DFT results

We ran DFT (r2SCAN) on neutral v$_{\mathrm{N}}$ (next to 3 Hf and 3 Zr) in Hf$_{3}$Zr$_{4}$VN$_{8}$ in No. 166 (cell size N$_{atoms}$ = 32) and found that its mean outward shift of the defect site's first shell of neighbours is 0.035 Å and its largest shift of a host atom is 0.039 Å.
When Zn substituting for Li in LiMnBO3 in P-6 (1 in 6) is calculated with BEEF-vdW (remark: not the ground state), the substitution energy is 3.85 eV.
We ran AM05 on a neutral Se-on-Mo antisite (site 1 of 2) in a sheet of WMo2Se6 (27-atom cell) and found that its ionization potential is 4.89 eV.
We ran AM05 on FeAlGe(001) in No. 129 (5.5 Å thin film) and found that its density of states within about 0.2 eV of the Fermi level is 0.844 states/eV per atom.
When IrSn$_{3}$Pb in No. 39 is calculated with DFT-PBEsol, the volume is 23.4 Å³ per atom.
When Pt$_{2}$Cu$_{5}$ in No. 15 is calculated with DFT-PBEsol, the volume is 12.5 Å³ per atom.
We ran DFT-PBEsol on Zr$_{8}$Ni$_{2}$AlGa in No. 89 and found that its volume is 18.9 Å³ per atom.
When BaBiS$_{2}$F(100) in No. 129 (10.5 Å thin film) is calculated with DFT (LDA), the ionization potential is 4.73 eV.
When neutral V$_{\mathrm{K}}$ in orthorhombic KCNS (32-atom cell, chemical potentials of the pure elements) is calculated with DFT (r2SCAN), the formation energy is 4.39 eV.
We ran PET-OMat-S (machine-learned potential) on In$_{\mathrm{Zn}}$ in wurtz-stannite Cu$_{2}$ZnSiS$_{4}$ (1 out of 4) and found that its substitution energy is 1.29 eV.
When the (010) surface of Pd2Ni in Immm (9.2 Å film) is calculated with r2SCAN+rVV10 (remark: doubtful: it includes the strain energy of another functional's geometry), the surface energy is 2.23 J/m².
When MnV$_{2}$O$_{4}$ in No. 141 is calculated with r2SCAN+rVV10 (remark: not the ground state; doubtful: the cells may differ in a second way, such as a distortion that only some of them made, so their differences needn't come from the stated change), the density of states within about 0.4 eV of the Fermi level is 0.567 states/eV per atom.
We ran DFT (LDA) on Sr$_{6}$SiSn$_{2}$(10$\bar{1}$0) in No. 189 (7.5 Å thin film) (remark: doubtful: it includes the strain energy of another functional's geometry) and found that its surface energy is 0.86 J/m².
We ran DFT-PBEsol on neutral V$_{\mathrm{Ga}}$ (site 2 of 2) in ordered In$_{0.2}$Ga$_{0.8}$N in No. 44 (30-atom cell, chemical potentials of the pure elements) and found that its formation energy is 7.58 eV.
When BaMgAuGa$_{2}$(100) in No. 44 (4.5 Å thin film) is calculated with HISS+SOC (remark: doubtful: it includes the strain energy of another functional's geometry), the surface energy is 0.72 J/m².
We ran hybrid DFT (HSE06) on the (001) surface of SrCuSn2 in Cmcm (4.5 Å film) and found that its calculated band gap is 0.00 eV.
When Fe2Co3Sb4 in Cm is calculated with SevenNet-l3i5 (machine-learned potential), the elastic Debye temperature is 241.5 K.
We ran DFT (r2SCAN) on La substituting for Ca in CaGa4 in I4/mmm (1 in 9) and found that its lattice constant a is 4.336 Å, its mean distance from the doped site to its 16 nearest neighbours is 3.373 Å and its change in volume per atom is 0.366 %.
When In$_{2}$Sn$_{5}$(010) in No. 71 (11.2 Å thin film) is calculated with DFT-PBEsol, the surface energy is 0.42 J/m².
We ran DFT-PBEsol on Sc$_{2}$HfPd$_{3}$Ge$_{3}$ in No. 38 and found that its volume is 16.6 Å³ per atom.
When La$_{4}$FeNiO$_{8}$ in No. 12 is calculated with DFT-PBEsol, the volume is 13.3 Å³ per atom.
We ran GAM on Cu$_{\mathrm{Co}}$ in Nb$_{2}$Cr$_{3}$Co in No. 166 (1 out of 4) (remark: doubtful: it includes the strain energy of another functional's geometry) and found that its substitution energy is 0.45 eV.
We ran PBEsol+DMFT on KSrNb$_{2}$O$_{6}$ in No. 65 and found that its largest lasting moment of a d shell in the paramagnet is 0.126 μB and its largest instantaneous moment of a d shell is 1.420 μB.
When a neutral As interstitial in Fr3As in P63/mmc (24-atom cell, As-rich) is calculated with hybrid DFT (HSE06) (remark: doubtful: it includes the strain energy of another functional's geometry), the formation energy is 1.81 eV.